Simulation summary

When L10 NiPd [P4/mmm] is calculated with PBEsol (remark: doubtful: the cell and its end members may not have kept one structure), the ΔE_mix vs. Fm-3m Ni and Fm-3m Pd is 38.84 meV atom⁻¹. When L12-ordered NiPd3 is calculated with PBEsol, the ΔE_mix vs. Fm-3m Ni and Fm-3m Pd is 32.14 meV atom⁻¹, the νH is 0.347, the polycrystalline P-wave velocity is 5.090 km s⁻¹, the vt (polycrystal) is 2.461 km s⁻¹ and the Debye temperature (elastic) is 344.7 K.